Simulation summary

SiGeS4 [No. 88] / rVV10 / lowest zone-center optical phonon frequency (negative if imaginary) 42.35 1/cm
In2B4N3P3 [No. 21] / DFT-LDA / formation energy per atom -0.20 eV per atom
ZnSiN2 [I-42d] / SOGGA / elastic Debye temperature θ_D 747.0 K
RbHS [No. 63], +2% biaxial strain in the (001) plane / SevenNet-l3i5 (machine-learned potential) / volume 28.4 Å^3/atom
TaNbP2O10 [No. 38] / r2SCAN+D3(BJ) / electron band mass 2.15 m_0
BaMgIn3 [No. 107] / r²SCAN / volume 29.7 Å^3/atom
Ba4H4ICl3 [No. 107] / GGA-PBEsol / formation energy per atom -1.57 eV per atom
V5Mo [No. 12] / HISS (remark: doubtful: it relaxed to a cell whose proportions differ from the given one's by over 8%) / volume 13.4 Å^3/atom